Computed values

OsAl [Pm-3m], vacancy-mediated migration of rhodium, on the Os sublattice, in a pair with one Os vacancy; RPBE on r2SCAN geometries (remark: the same calculation in r2SCAN missed its lab check); activation energy of diffusion at a fixed vacancy concentration: 2.71 eV
zinc-blende SiC, iron-for-silicon substitution (Fe_{Si}), 3C polytype, charge -1, spin 5/2, about Td symmetry, nucleus: Si with 4 C at 1.88 to 1.89 Å, 4.35 Å from the atom with the most spin, mean of 6 alike; DD-PBE0 on HSE06 geometries; net spin on the atom (in its Voronoi cell): 0.000 electrons
amorphous Ga-Zn oxide (Ga:Zn = 1:1), Ga atom (bonded to 4 O; 3.37 Å from the defect) at interstitial H (charge +1; as a hydroxyl; nearest metals Ga at 2.3 Å, Ga at 2.3 Å, Zn at 2.4 Å, Ga at 2.7 Å and Zn at 3.0 Å); LAK on r2SCAN geometries (remark: such values missed their lab check; a learned potential made the glass; includes a lasting rearrangement of the glass); quadrupole coupling C_Q of ⁷¹Ga: 18.3 MHz
Ti [P63/mmc], unsupported 1.78-nm-thick nanosheet with (10-10) faces, made, 14-atomic-layer slab, Ti-terminated on both sides with an unrelaxed first interlayer spacing of 0.85 Å; RPBE on rescaled r2SCAN geometries (remark: functionals differ widely on its moments); largest atomic magnetic moment: 0.40 μB; lowest atomic magnetic moment (negative if opposed to the largest): -0.07 μB; net sum of the atomic magnetic moments (per 14-atom cell): 1.22 μB
alpha-quartz SiO2 [P3221], Bi on Si's site, charge 0, spin 1/2, about C1 symmetry, nucleus: Bi with 4 O at 2.02 to 2.11 Å, part of the defect, 2.11 Å from the atom with the most spin; HSE06 (remark: the isotropic part lacks core polarization); isotropic ²⁰⁹Bi hyperfine coupling a: 22223 MHz; axial ²⁰⁹Bi hyperfine coupling b (A∥ = a + 2b): -68.5 MHz
amorphous mixed oxide of indium, gallium and zinc in the atomic proportions 5:1:3, O atom (bonded to 3 In and 1 Zn at 1.94 to 2.29 Å), sample 6, generated by quenching, no defect introduced; r2SCAN with semicore states (remark: such values missed their lab check; a learned potential made the glass); quadrupole coupling C_Q of ¹⁷O: 2.52 MHz
wurtzite AlN with Zn on 16.7% of the cation sites and Si on 16.7% of the cation sites, (0001) film at -2% biaxial strain, one quasi-random Al32Zn8Si8N48 cell, lowest unconstrained path found for polarization reversal in 48 formula units; HSE06 on r2SCAN+rVV10 geometries (remark: not checked against measurements); switching barrier: 93.9 meV per formula unit
PtAl2 [Fm-3m], boron trapped by the aluminum vacancy, B with 3 Pt and 3 Al neighbors, incl. vacancy formation, μ_B from B2H6 with H2 released, μ_Al from pure Al; r2SCAN (remark: not checked against measurements); solution energy (without zero-point energy): 2.95 eV; solution energy (with zero-point energy): 2.57 eV
bare θ-TaN(0001), ending in Ta, ordered monolayer of the thiol C12H26S (R-SH → RS* + ½ H2, R = dodecyl), 3.84 molecules per nm², 2 per cell; rev-vdW-DF2 (remark: this kind of calculation missed its lab check); monolayer thickness (from the uncoated surface's top atom to the molecules', not counting H): 12.3 Å
aqueous conversion of [Ag(C2HO4)(H2O)2] (distorted T-shaped, singlet, ligand bound by 1 carboxyl O, protonated at carboxyl O) to [Ag(C2HO4)(H2O)] (linear, singlet, ligand bound by 1 carboxyl O, protonated at carboxyl O), balanced by liquid water; ligand, in any protonation state: oxalate; LC-ωPBE-D3(BJ)/SMD//B3LYP-D4 with no outer waters (remark: not checked against measurements); standard Gibbs energy change at 25 °C: -5.1 kJ/mol
amorphous mixed oxide of indium, gallium and zinc in the atomic proportions 5:1:6, Zn atom (bonded to 4 O; 2.77 Å from the defect) at an O vacancy with one H 2.6 Å away (charge -1; as H on metal; the missing O was bonded to 2 In and 2 Zn; the metals nearest to the vacant site are In at 1.6 Å, In at 1.9 Å, Zn at 2.6 Å, Zn at 2.7 Å and Zn at 2.9 Å); LAK on r2SCAN geometries (remark: such values missed their lab check; a learned potential made the glass; it may ionize in a larger cell; metals trap two of the electrons, and in HSE06 such forms are almost never as stable as charge +1; the sign means little, as η is near 1); quadrupole coupling C_Q of ⁶⁷Zn: 26.6 MHz
NbB2 [P6/mmm], Ni migration by the vacancy mechanism, on Nb's site, paired with a vacancy of Nb; HSE06 on r2SCAN geometries (remark: not checked against measurements; a hybrid on so coarse a k-mesh is unreliable in a metal; activation energies built on it missed their lab check); migration barrier (within the (001) plane): 4.85 eV; top of the highest hop in which the guest moves (above the lowest guest-vacancy pair): 4.85 eV
monoclinic HfO2, titanium-oxygen pair (Ti_{Hf}–O_{i}), charge -1, spin 1/2, about C1 symmetry, nucleus: Hf with 8 O at 2.05 to 2.33 Å, 2.12 Å from the atom with the most spin; DD-PBE0 on HSE06 geometries (remark: this charge is never the stable one; the isotropic part lacks core polarization); isotropic ¹⁷⁷Hf hyperfine coupling a: -25.6 MHz; axial ¹⁷⁷Hf hyperfine coupling b (A∥ = a + 2b): -0.59 MHz
amorphous oxide of Ga and Zn in the atomic ratio 1:5, Zn atom (bonded to 4 O; 3.87 Å from the defect) at an O vacancy (charge 0; the missing O was bonded to 1 Ga and 3 Zn; nearest metals Zn at 1.4 Å, Zn at 1.8 Å, Zn at 1.9 Å, Ga at 3.0 Å and Zn at 3.4 Å); HSE06 on r2SCAN geometries (remark: such values missed their lab check; a learned potential made the glass; includes a lasting rearrangement of the glass); quadrupole coupling C_Q of ⁶⁷Zn: -19.5 MHz
H_i defect in amorphous In-Ga-Zn oxide, cation ratio In:Ga:Zn = 4:1:1, N = 174 atoms, sample 4; DD-PBE0 + transition-state theory with r2SCAN prefactors (remark: a learned potential made the glass; the activation energy is too high, to judge by measurements); log10 of the diffusivity's Arrhenius prefactor in cm²/s (charge +1, 100 to 400 °C): -0.7
a-InGaZnO4 surface with an areal OH density of 6.9 × 10¹⁴ cm⁻², reaction O-H* + GaEt3 → O-GaEt2* + C2H6 (first ligand exchange), 1.16 nm² surface cell; transition-state theory on HSE06-D3(BJ)//r2SCAN+rVV10 (remark: r2SCAN+rVV10 missed its lab check on barriers; one patch of a glass that a learned potential made); log10 of the rate constant of crossing the barrier in s⁻¹ (from the adsorbed state, 100 °C): 5.0; log10 of the rate constant of crossing the barrier in s⁻¹ (from the adsorbed state, 200 °C): 6.6; log10 of the rate constant of crossing the barrier in s⁻¹ (from the adsorbed state, 300 °C): 7.6; log10 of the rate constant of crossing the barrier in s⁻¹ (from the adsorbed state, 400 °C): 8.4
second transition state in the aqueous cleavage of the Si-O bond of Si(OH)2F-OH by water, 3 further explicit waters, in pure water, associative path; at this point: 2 H transfers; ωB97M-V/SMD//B3LYP-D4; Si-O Wiberg bond order (bond to the leaving group): 0.71; intrinsic atomic orbital charge on the central Si: 1.91 e; intrinsic atomic orbital charge on the leaving O: -0.92 e
8-formula-unit SrTiO3 perovskite supercell with 4 Ba substituted for Sr, one quasi-random cell, (111) film clamped to the lattice of SrRuO3, space group Cc, pseudocubic axes a ≤ b ≤ c; r2SCAN+rVV10 (remark: not checked against measurements; for one orientation of the dopants; the cell is polar, so this may be a frozen ferroelectric's response; omits the quantum motion that keeps real SrTiO3 non-polar; includes local shifts around the defects); ionic polarization from formal charges: 15.6 μC/cm²
ordered Mg0.125Zn0.875Se [F-43m], boron-for-selenium substitution (B_{Se}), ordered alloy, 16e Wyckoff site, 4-fold Zn coordination, average bond length 2.47 Å; HSE06; distance from the B atom to its nearest neighbour, Zn (charge -1): 2.05 Å; displacement of the B atom from the lattice site (charge -1): 0.12 Å; distance from the B atom to its nearest neighbour, Zn (charge -2): 2.04 Å; displacement of the B atom from the lattice site (charge -2): 0.03 Å
bare rutile SnO2(110), ordered monolayer of the phosphonic acid C6H2F5O3P (R-PO(OH)2 → RPO3H* + H*, R = pentafluorophenyl, H* on a surface anion); optB88-vdW on rev-vdW-DF2 geometries (remark: not checked against measurements; sensitive to the slab's thickness; a small difference, which magnifies errors; at one density or more, protons moved, so the layer isn't quite the equation's product); reaction energy per added molecule (on going from 1.86 to 2.33 per nm², negative if favourable): -4.1 eV; reaction energy per added molecule (on going from 2.33 to 3.11 per nm², negative if favourable): -2.6 eV
interstitial O near the orthorhombic HfO2(100)/amorphous SiO2 interface, 4.8 Å into the amorphous SiO2 from interface 1, bonded to 2 Si at charge 0, bonded to 2 Si at charge -2, Fermi level at the VBM of orthorhombic HfO2, against O2 molecules; HISS (remark: one site in one model; the defect moves or rebonds away from this site; its depth differs with its charge; not checked against measurements); formation energy (charge -1): 5.74 eV; formation energy (charge -2): 8.96 eV
a free-standing (100) film of 6 cation layers cut from polar orthorhombic (Pca21) HfO2, polar axis c, 1×2 cell, bare, doped with 2 Sc for Hf and 1 O vacancy per 51 Å² cell, dopants in the outermost cation layer; LDA on r2SCAN+rVV10 geometries (remark: not checked against measurements); solution energy (taking up bixbyite Sc2O3 and giving off monoclinic HfO2): -0.203 eV per Sc; change on doping in the vacuum-level step (face near the dopants minus far face): -0.42 eV
hydrolysis of the Si–O bond of Si(OH)3-OH in aqueous solution, 1 extra explicit H2O, pure water with no added etchant, stepwise via adduct; PBE0-D3(BJ)/SMD//B3LYP-D4 (remark: this method missed its lab check; the change with temperature is unreliable); log10 of the Eyring rate per bond in s⁻¹ (80 °C, in pure water): -3.5; log10 of the Eyring rate per bond in s⁻¹ (160 °C, in pure water): -2.0
reaction Ni(CH2CHCH2)(Cp)* → Ni(Cp)* + CH2CHCH2* on Al/Ni-terminated NiAl(110) precovered with 10.7 H per nm², 0.94 nm² surface supercell; harmonic transition-state theory on RPBE//rev-vdW-DF2 (remark: DFT didn't follow the whole path; may be too fast, as any rise to the separated fragments isn't counted); log10 of the reaction probability per collision from the gas (300 °C, if the layer doesn't block it): -16.0
alpha-quartz GeO2 [P3121], Y on Ge's site, charge +2, spin 3/2, about C1 symmetry, nucleus: O with 1 Ge at 1.71 Å and 1 Y at 1.98 Å, 2.96 Å from the atom with the most spin; HSE06 (remark: a lower, rearranged state exists; a state with opposed spins is lower; the ground state is unsure); net p spin on the atom (in its PAW sphere): 0.042 electrons
short-circuited Cr(111)/ZrO2(111)/Cr(111) capacitor with the film in the ferroelectric Pca2_1 phase, ferroelectric thickness 6 cation layers, mismatch strain applied to the bcc Cr metal, abrupt junctions, one domain, P referred to centrosymmetric cubic fluorite; r2SCAN+rVV10 (remark: this method missed its lab check; the electrode is strained by up to 6.5%; an electrode reconstructed; sensitive to spin; includes any change in the interface's bonding); change in the electron barrier on polarization switching (pointing away from the electrode minus toward it): -0.39 eV; effective screening length: -0.043 Å
alpha-GaN, tungsten-for-gallium substitution (W_{Ga}), charge +2, spin 1/2, about Cs symmetry, nucleus: Ga with 4 N at 1.92 to 2.00 Å, 3.27 Å from the atom with the most spin, mean of 2 alike; HSE06; quadrupole coupling eQVzz/h of ⁶⁹Ga: 24.6 MHz; field-gradient asymmetry η: 0.28; net spin on the atom (in its Voronoi cell): 0.015 electrons; net s spin on the atom (in its PAW sphere): 0.006 electrons; net p spin on the atom (in its PAW sphere): 0.010 electrons; net d spin on the atom (in its PAW sphere): 0.001 electrons
amorphous oxide of In and Zn in the atomic ratio 2:1, Zn atom (bonded to 4 O; 3.64 Å from the defect) at interstitial H (charge -1; as a hydroxyl; nearest metals Zn at 2.4 Å, In at 2.8 Å, In at 2.9 Å, In at 3.0 Å and In at 3.1 Å); r2SCAN (remark: such values missed their lab check; a learned potential made the glass; metals trap two of the electrons, and in HSE06 such forms are almost never as stable as charge +1; the sign means little, as η is near 1); quadrupole coupling C_Q of ⁶⁷Zn: -22.0 MHz; field-gradient asymmetry η: 0.94
an As dangling bond (backed by two Ga) with added F near the interface of Al2O3 on As-terminated GaAs(001), 0.7 Å into the GaAs from interface 1, the upper As-terminated (001) face of GaAs against Al2O3; HSE06 (remark: one site in one model; shallow levels aren't counted; a lower structure may be missing; the passivant doesn't stay bonded at the defect; the defect moves or rebonds away from this site); stable charge across the gap of GaAs: 0.00 e
monoclinic ZrO2 [P21/c], Hf on Zr's site next to N on O's site, charge +2, spin 1/2, on the O site with 3 Zr at a mean 2.09 Å, about C1 symmetry, nucleus: N with 1 O at 1.38 Å, 1 Zr at 2.16 Å and 1 Hf at 2.24 Å, part of the defect and with the most spin; r2SCAN on HSE06 geometries (remark: in a test radical the isotropic part was over 25% off the all-electron value); isotropic ¹⁴N hyperfine coupling a: 57.4 MHz; axial ¹⁴N hyperfine coupling b (A∥ = a + 2b): 40.0 MHz
β-Si3N4(0001) with 6.0 NH2 and 6.0 NH per nm², band of the rock of CH2 bonded to two C (mixed with the bend of CH bonded to two C and Ru; the lower in wavenumber of 2 such; one mode per cell) at the reacting site after the step Ru(chd)(CO)3 → Ru(chd)(CO)2* + CO (chd = 1,3-cyclohexadiene), 1.5 nm² cell; r2SCAN+rVV10 (remark: such values missed their lab check in r2SCAN+rVV10; the product may have lower forms); harmonic wavenumber: 813 cm-1
diamond cubic Si [Fd-3m], selenium-selenium pair (Se_{Si}–Se_{Si}), ground-state structure at each charge state q; r2SCAN; transition level above valence band (+2/+1): 0.40 eV; pressure coefficient of the transition level's height above the valence band (+2/+1): -9 meV/GPa; pressure coefficient of the transition level's depth below the conduction band (+2/+1): -9 meV/GPa